Simulation summary

iron (space group #229), Fe-site Si impurity at the edge dislocation (b = 1/2⟨111⟩), b = 1/2⟨111⟩, line direction ⟨112⟩, slip plane (110), defect spacing of 7.0 Å along the line by RPBE -> d$_{NN}$(Si) at the dislocation core 2.27 Å, Löwdin charge on Si at the dislocation core -0.69 e, lowest-energy site to core center distance 0.8 Å, excess Voronoi volume of its most stable site in the clean dislocation core -2.3 %
tungsten (space group #229), substitutional Si (W site) at the mixed-character 1/2⟨111⟩ dislocation with 71° between line and Burgers vector, b = 1/2⟨111⟩, line direction ⟨111⟩, slip plane (110), defect spacing of 8.2 Å along the line by DFT (PBEsol) -> d$_{NN}$(Si) at the dislocation core 2.44 Å, Löwdin charge on Si at the dislocation core -0.26 e, lowest-energy site to core center distance 1.3 Å, excess Voronoi volume of its most stable site in the clean dislocation core -3.1 %
gallium nitride (space group #186), silicon on the gallium site at the undissociated basal-plane screw dislocation, Burgers vector 1/3⟨11-20⟩, line along ⟨11-20⟩, core structure: shuffle set, in the middle of a six-membered ring, one defect per 12.7 Å of line by r2SCAN meta-GGA -> Si nearest-neighbour distance at the dislocation core (q = +1) 1.75 Å, Loewdin partial charge of the silicon atom at the dislocation core, for overall defect charge +1 1.45 e, distance of the lowest-energy site from the dislocation core centre, charge state +1 4.0 Å, percentage excess in Voronoi volume, in the pristine core, at its preferred site in charge state +1 0.1 %
Al (space group Fm-3m), Si on Al's site at the 1/2⟨110⟩ edge dislocation, Burgers vector 1/2⟨110⟩, line along ⟨112⟩, glide plane (111), one defect per 9.8 Å of line by DFT (PBEsol) -> d$_{NN}$(Si) at the dislocation core 2.63 Å, Löwdin charge on Si at the dislocation core 0.02 e, lowest-energy site to core center distance 3.4 Å, excess Voronoi volume of its most stable site in the clean dislocation core -2.0 %
cobalt (space group #194), Si_Co at a basal <a>-type edge dislocation, dislocation with 1/3⟨11-20⟩ Burgers vector on the (0001) slip plane, line parallel to ⟨1-100⟩, supercell length 8.7 Å per defect along the line by RPBE -> d$_{NN}$(Si) at the dislocation core 2.36 Å, Löwdin charge on Si at the dislocation core -0.68 e, Hirshfeld-projected atomic moment of silicon at the dislocation core 0.10 μB, lowest-energy site to core center distance 5.0 Å, excess Voronoi volume of its most stable site in the clean dislocation core -2.4 %
silver (space group #225), Ag-site Si impurity at the edge dislocation (b = 1/2⟨110⟩), b = 1/2⟨110⟩, line direction ⟨112⟩, slip plane (111), defect spacing of 9.9 Å along the line by DFT (PBEsol) -> d$_{NN}$(Si) at the dislocation core 2.64 Å, Löwdin charge on Si at the dislocation core -0.98 e, lowest-energy site to core center distance 6.4 Å, excess Voronoi volume of its most stable site in the clean dislocation core -2.0 %
AlN (space group P63mc), Si on Al's site at the threading edge (a-type) dislocation, Burgers vector 1/3⟨11-20⟩, line along [0001], glide plane (1-100), core structure: 4 ring, one defect per 10.0 Å of line by r2SCAN meta-GGA -> nearest-neighbour distance of Si in the bulk, charge state +1 1.77 Å, Lowdin charge of Si, bulk defect in charge state +1 1.47 e
InP (space group F-43m), Si on In's site at the In core of the 30° Shockley partial, Burgers vector 1/6⟨112⟩, line along ⟨110⟩, glide plane (111), core structure: glide set, with its core atoms paired along the line, one defect per 16.7 Å of line by r2SCAN meta-GGA -> nearest-neighbour distance of Si in the bulk, charge state +1 2.31 Å, Lowdin charge of Si, bulk defect in charge state +1 0.48 e
gallium arsenide (space group #216), substitutional Si on the Ga site at the As-core 30° Shockley partial, Burgers vector 1/6⟨112⟩, line along ⟨110⟩, glide plane (111), core structure: glide set, with its core atoms paired along the line, one defect per 16.0 Å of line by r2SCAN meta-GGA -> Si nearest-neighbour distance at the dislocation core (q = +1) 2.35 Å, Loewdin partial charge of the silicon atom at the dislocation core, for overall defect charge +1 0.38 e, distance of the lowest-energy site from the dislocation core centre, charge state +1 6.7 Å, percentage excess in Voronoi volume, in the pristine core, at its preferred site in charge state +1 -2.8 %
copper (space group #225), silicon replacing copper at the 60-degree (1/2)⟨110⟩ dislocation, b = 1/2⟨110⟩, line direction ⟨110⟩, slip plane (111), defect spacing of 7.6 Å along the line by DFT (PBEsol) -> shortest interatomic distance to Si in the bulk crystal 2.51 Å, q_Löwdin(Si), bulk -1.06 e